Computed values

PtF4 in I41md, -0.75% uniaxial strain along [110]
functional: DFT (r2SCAN)
remark: doubtful: the cells may differ in a second way, such as a distortion that only some of them made, so their differences needn't come from the stated change
average electron effective mass: 4.92 m_0

HfFeNi6 in P4/mmm, +1% uniaxial strain along [001]
functional: OFR2
magnetic moment per atom: 0.61 μ_B/atom